1. bare W(110) vs. amorphous Si3N4, NH2 and NH densities 4.3 and 4.3 nm⁻², initial uptake of WCl5 with no inhibitor, precursor pressure at the surface 10 Pa: transition-state theory on r2SCAN+rVV10 (no better than guessing on published processes) (remark: this method missed its lab check on sticking probabilities; first steps on ideal surfaces, not a film's selectivity; one patch of a glass that a learned potential made; the slab has a lower form; this approach missed its lab check on selectivity; uptake on W(110) may be too high) decadic logarithm of the uptake rate ratio r(W(110))/r(Si3N4) at 250 °C 0.0, decadic logarithm of the uptake rate ratio r(W(110))/r(Si3N4) at 400 °C 0.0, decadic logarithm of the uptake rate ratio r(W(110))/r(Si3N4) at 550 °C 0.0